First-principles data

A Pb atom occupying a Ga lattice site in gallium mononitride (charge 0, spin 1/2, about C3v symmetry, nucleus: Ga with 4 N at 1.92 to 1.96 Å, 3.96 Å from the atom with the most spin, mean of 6 alike) was studied in r2SCAN on HSE06 geometries, where its ∫(ρ↑ − ρ↓) dV over the atom's Voronoi cell equals 0.000 electrons.
A Rh atom occupying a Hf lattice site in monoclinic hafnium(IV) oxide (charge 0, spin 1/2, about C1 symmetry, nucleus: Hf with 7 O at 2.04 to 2.22 Å, 3.17 Å from the atom with the most spin) was studied in DFT-HSE06, where its ∫(ρ↑ − ρ↓) dV over the atom's Voronoi cell equals 0.001 electrons.
The complex formed by a P atom occupying a Si lattice site and a B atom occupying a C lattice site in 3C-carborundum (F-43m, no. 216) (3C polytype, charge +1, spin 1/2, about Cs symmetry, nucleus: C with 4 Si at 1.88 to 1.91 Å, 3.07 Å from the atom with the most spin, mean of 2 alike) was studied in r2SCAN on HSE06 geometries (remark: probably depends on the cell's size), where its ∫(ρ↑ − ρ↓) dV over the atom's Voronoi cell equals 0.080 electrons.
Within DD-PBE0 on HSE06 geometries, Hf on Al's site next to Li on Al's site in wurtzite AlN (P63mc) (charge 0, spin 1/2, about C1 symmetry, nucleus: Al with 4 N at 1.87 to 1.89 Å, 1.89 Å from the atom with the most spin, the lower in isotropic coupling's size of 2 such) is found to have a ∫(ρ↑ − ρ↓) dV over the atom's Voronoi cell of -0.001 electrons.
Within DFT-HSE06, the complex formed by a W atom occupying a Hf lattice site and an Al atom occupying a Hf lattice site in hafnium zirconate (Pc, no. 7) (polar orthorhombic phase, Hf and Zr in alternate (001) planes, charge -2, spin 3/2, about C1 symmetry, nucleus: W with 6 O at 2.07 to 2.17 Å, part of the defect and with the most spin) is found to have a ∫(ρ↑ − ρ↓) dV over the atom's Voronoi cell of 2.215 electrons, a s contribution to the site's PAW-sphere spin magnetisation of 0.122 electrons, an atomic p spin population ρ_p (PAW sphere) of 0.006 electrons, a d contribution to the site's PAW-sphere spin magnetisation of 2.042 electrons and a f-orbital spin population in the atom's PAW sphere of 0.002 electrons.
Within PBEsol on HSE06 geometries, the complex formed by a vacancy on the O sublattice and a Hf atom occupying a La lattice site in hexagonal lanthanum sesquioxide (charge -2, spin 3/2, on the O site with 4 La at a mean 2.39 Å, about C3v symmetry, nucleus: La with 7 O at 2.39 to 2.79 Å, 3.87 Å from the atom with the most spin, mean of 3 alike) (remark: the ground state is unsure) is found to have a ∫(ρ↑ − ρ↓) dV over the atom's Voronoi cell of 0.041 electrons.
Within DFT-HSE06, La on Zr's site next to Ta on Zr's site in monoclinic ZrO2 (P21/c) (charge +1, spin 1/2, about C1 symmetry, nucleus: Zr with 7 O at 2.01 to 2.71 Å, 2.71 Å from the atom with the most spin) (remark: a lower, rearranged state exists) is found to have a ∫(ρ↑ − ρ↓) dV over the atom's Voronoi cell of -0.012 electrons, a s contribution to the site's PAW-sphere spin magnetisation of -0.002 electrons, an atomic p spin population ρ_p (PAW sphere) of -0.001 electrons and a d contribution to the site's PAW-sphere spin magnetisation of -0.008 electrons.
The complex formed by a substitutional Sn dopant and a substitutional Se dopant in elemental silicon (charge +1, spin 1/2, about C3v symmetry, nucleus: Si with 3 Si at 2.34 Å and 1 Se at 2.51 Å, with the most spin, mean of 3 alike) was studied in r2SCAN on HSE06 geometries (remark: probably depends on the cell's size), where its ∫(ρ↑ − ρ↓) dV over the atom's Voronoi cell equals 0.128 electrons.
Within DD-PBE0 on HSE06 geometries, interstitial Zn in germanium (at the measured lattice, charge +1, spin 1/2, about Td symmetry, nucleus: Ge with 4 Ge at 2.44 to 2.45 Å, 5.02 Å from the atom with the most spin, mean of 4 alike) (remark: probably depends on the cell's size) is found to have a ∫(ρ↑ − ρ↓) dV over the atom's Voronoi cell of 0.050 electrons.
Within DD-PBE0 on HSE06 geometries, the complex formed by a Zn atom occupying a Sn lattice site and a N atom occupying an O lattice site in rutile tin(IV) oxide (charge 0, spin 1/2, about C1 symmetry, nucleus: Sn with 6 O at 2.00 to 2.09 Å, 4.67 Å from the atom with the most spin) is found to have a ∫(ρ↑ − ρ↓) dV over the atom's Voronoi cell of 0.000 electrons.
Within PBEsol on HSE06 geometries, the complex formed by a La atom occupying an Al lattice site and a Cl atom occupying an O lattice site in corundum (aluminum(III) oxide) (charge 0, spin 1/2, about C1 symmetry, nucleus: Al with 5 O at 1.79 to 1.95 Å and 1 Cl at 2.25 Å, 3.4 Å from the atom with the most spin) (remark: this charge is never the stable one) is found to have a ∫(ρ↑ − ρ↓) dV over the atom's Voronoi cell of 0.013 electrons.
Ti on Hf's site next to a vacancy of Si in HfSiO4 (I41/amd) (charge -1, spin 1/2, about C2v symmetry, nucleus: Ti with 6 O at 1.75 to 2.37 Å, part of the defect, 3.43 Å from the atom with the most spin) was studied in r2SCAN on HSE06 geometries, where its ∫(ρ↑ − ρ↓) dV over the atom's Voronoi cell equals 0.000 electrons.